Computed values

| Formula | System | Method | Remark | Shortest distance from the molecule's H to an inhibitor's H [Å] | Height of the precursor's Zr above the undisturbed layer's top heavy atom [Å] | Net Bader charge of the adsorbed molecule [e] |
|---|---|---|---|---|---|---|
| pristine W(110) | tetrakis(dimethylamido)zirconium adsorbed on a full inhibitor layer of aniline (bound by aniline → C6H6N* + ½ H2; 2.7 per nm²), less one molecule per cell,, 1.48 nm² cell | r2SCAN+rVV10 | its electronic state is in doubt | 2.05 | 3.4 | -0.05 |